First-principles data

Ba8Al10O5(BO3)12 in P-1, (101)-oriented surface, top layer 2 Al (out of Al2O3B3), then 2 O (out of O3B), 2 O, OB (out of O3B), O3B3 (out of Al2O3B3) and O; r2SCAN; occupied surface-state level above the bulk VBM 0.50 eV; isotropic part of the surface stress tensor (positive for tension) 0.2 N/m
Sr3Pt2O6 in C2/c, (111) surface, ending in Sr over Sr and 2 O; r2SCAN; occupied surface-state level above the bulk VBM 0.14 eV; isotropic part of the surface stress tensor (positive for tension) 1.0 N/m
delta′-strontium metasilicate, (10-2)-oriented surface, top layer O (out of SrO), then Sr (out of SrO) and Si; r2SCAN; occupied surface-state level above the bulk VBM 0.18 eV; depth of empty surface states below the conduction band minimum 0.89 eV; isotropic part of the surface stress tensor (positive for tension) 1.0 N/m
Ag5SiO4 in Pnnm, (010)-oriented surface, top layer O, then 2 O; r2SCAN; occupied surface-state level above the bulk VBM 0.13 eV; depth of empty surface states below the conduction band minimum 0.15 eV; isotropic part of the surface stress tensor (positive for tension) 0.9 N/m